Calculated properties

* gas-phase reaction Si(CH3)3(N(CH3)2) + Si(OH)3(Si(OH)3) → Si(CH3)3(Si(OH)3) + Si(OH)3(N(CH3)2), second reactant: a molecular model of an oxygen vacancy, which is an Si-Si bond; surface modeled: silica: PBE0-D3(BJ)//ωB97X-D3(BJ) (remark: not checked against measurements) ΔH_r(T = 298 K) -19.5 kJ/mol
* gas-phase reaction W(OMe)6 + H2O → W(OH)(OMe)5 + MeOH: CCSD(T)//PBE0-D3(BJ) (remark: not checked against measurements) 298 K reaction enthalpy 18.9 kJ/mol
* gas-phase reaction AlH2Br → AlH2 + Br: rev-vdW-DF2//PBE0-D3(BJ) (remark: not checked against measurements) ΔH_r(T = 298 K) 416.8 kJ/mol
* gas-phase formation of RhClF5 and Al(CH3)2F from RhF6 and Al(CH3)2Cl via ligand exchange: r2SCAN-D4//ωB97X-D3(BJ) (remark: not checked against measurements) ΔH_r(T = 298 K) -52.0 kJ/mol
* gas-phase reaction SiI3N(CH3)2 → SiIN(CH3)2 + I2: ωB97M(2)//PBE0-D3(BJ) (remark: not checked against measurements) ΔH_r(T = 298 K) 268.0 kJ/mol
* gas-phase formation of TiHCl3 and CH3SiH2SiH3 from Ti(CH3)Cl3 and Si2H6 via ligand exchange: PBE0-D3(BJ)//ωB97X-D3(BJ) (remark: not checked against measurements) ΔH_r(T = 298 K) 22.7 kJ/mol
* the gas-phase reaction Cu(NEt2) → CuH + EtN=CHMe: ωB97M-V//PBE0-D3(BJ) (remark: not checked against measurements) 298 K reaction enthalpy 48.2 kJ/mol, Gibbs free energy change of the reaction at 298 K and 1 bar 2 kJ/mol, Gibbs free energy change of the reaction at 500 K and 1 bar -30 kJ/mol, Gibbs free energy change of the reaction at 700 K and 1 bar -62 kJ/mol
* gas-phase reaction Al(Me-amd)(CH3)2 → Al(Me-amd) + C2H6, Me-amd: N,N'-dimethylacetamidinate: CCSD(T)//PBE0-D3(BJ) (remark: not checked against measurements) ΔH_r(T = 298 K) 179.0 kJ/mol
* gas-phase abstraction from GeH4 by atomic hydrogen to form GeH3 and H2: ωB97M-V//ωB97X-D3(BJ) ΔH_r(T = 298 K) -76.4 kJ/mol, molar Gibbs energy change on reaction at 100 °C and a pressure of 1 bar -87.1 kJ/mol, molar Gibbs energy change on reaction at 200 °C and a pressure of 1 bar -90.1 kJ/mol, molar Gibbs energy change on reaction at 300 °C and a pressure of 1 bar -93.0 kJ/mol, molar Gibbs energy change on reaction at 400 °C and a pressure of 1 bar -95.9 kJ/mol
* gas-phase reaction Se(NiPr2)2 → SeH(NiPr2) + iPrN=CMe2: PBE0-D3(BJ) (remark: not checked against measurements) 298 K reaction enthalpy 26.7 kJ/mol, ΔS_rxn at 298 K and 1 bar 210 J/(mol K)
* gas-phase reaction Mo(O)HCl2 → MoOCl + HCl: r2SCAN-D4//PBE0-D3(BJ) (remark: not checked against measurements) 298 K reaction enthalpy 262.1 kJ/mol
* gas-phase reaction Hf(CH3O)(MeCp)2(CH3) + Si(NH2)4 → Hf(NHSi(NH2)3)(MeCp)2(CH3) + CH3OH, second reactant: a molecular model of an amino group; surface modeled: silicon nitride: r2SCAN-D4//ωB97X-D3(BJ) (remark: not checked against measurements) ΔH_r(T = 298 K) 61.7 kJ/mol